Within DFT-r2SCAN, Ca3Ni2In3 (C2/m) is found to have an interband ε_2 at 3 eV of 8.4 and an interband ε_2 at 5 eV of 3.8.